Calculated properties

orthorhombic MoWGe2Si2 in No. 65, neutral W vacancy, 36-atom supercell / DFT-PBE / density of electronic states g(E) within roughly 0.4 eV on either side of the Fermi level: 0.171 states/eV per atom